Computed values

| Compound | Symmetry | System | Theory | Defect's donor level, below the conduction-band bottom [eV] | Defect's acceptor level, above the valence-band top [eV] | Defect's deepest level, from the nearer band edge [eV] | Formation energy of interstitial H⁺ at the valence-band top [eV] |
|---|---|---|---|---|---|---|---|
| orthorhombic BeSiP2 | Pna2_1 | H in an interstitial position (H_i) | r2SCAN+rVV10, against HSE06's band edges | 0.85 | 1.02 | 0.85 | 1.09 |